HSE06 gives an O vacancy near the interface of amorphous Al2O3 on amorphous In3GaZn2O8 (5.2 Å into the amorphous Al2O3 from interface 2, at a site bonded to 3 Al) (remark: one site in one model; this method missed its lab check) an A_iso(27Al) of the atom with the highest spin population, q = +1 of 288.4 MHz. HSE06 predicts that an O vacancy near where Al₂O₃ meets the (0001) face of 4H-SiC (5.9 Å inside the a-Al₂O₃ layer, measured from interface 1 with the Si-face (0001) of 4H-SiC, site bonded to 3 Al atoms) (remark: one site in one model; this method missed its lab check) has an A_iso(27Al) of the atom with the highest spin population, q = +1 of 504.4 MHz. HSE06 gives near-interfacial oxygen vacancy in the Al₂O₃/GaN(0001) system (3.1 Å into amorphous Al₂O₃ from interface 1 (Ga face, (0001), of GaN), site bonded to 3 Al) (remark: one site in one model; this method missed its lab check) an A_iso(27Al) of the atom with the highest spin population, q = +1 of 762.9 MHz.